When MnSe2Zn (P-3m1) is calculated with hybrid DFT (HSE06), the total magnetic moment per atom is 1.2 μB/atom. We ran revPBE on Ti3Nb3Al2C4 (P3m1) (remark: doubtful: it includes the strain energy of another functional's geometry) and found that its formation energy per atom is -0.7 eV atom⁻¹. When AlAsBN (P3m1) (on the lattice of AlBNP) is calculated with DFT-LDA, the density of states N(E) averaged over approximately E_F ± 0.2 eV is 0.167 states/eV per atom. When Ni4PdPt3Si8 (Pm) is calculated with DFT (PBE), the formation energy per atom is -0.5 eV atom⁻¹.